Simulation summary

PuBiSrO6 in P-31c; r2SCAN+U; largest spin moment within a sphere: 1.29 μB